DFT results

RPBE on rescaled rev-vdW-DF2 geometries run on stepped Mo(321) with one Mo atom at a depth of 0.7 Å replaced by S (remark: the same calculation in rev-vdW-DF2 missed its lab check on pure metals) finished: ΔE for host + H2S(g) → host with S replacing one Mo + H2(g) + Mo(s) = -0.94 eV, segregation energy E_seg with respect to the same type of site at a depth of 4.0 Å (negative if this site is favoured) = -2.78 eV
PBE0-D3(BJ)//ωB97X-D3(BJ) run on the gas-phase dissociation CH2NHMe → CH3NHCH + H, parent molecule: methylaminomethyl radical (remark: not checked against measurements) finished: bond dissociation energy D_0 = 3.13 eV